DFT results

[r²SCAN with spin-orbit coupling, by independent particles and with the shift to G0W0's gap, at long wavelengths] AgTe₂Y [P4̄2₁m, No. 113], gap: G0W0, wavelength: 589, thickness: 500: independent-particle refractive index with SOC in the long-wavelength limit = 2.96, Δn(ω→0) (IPA+SOC) = 0.092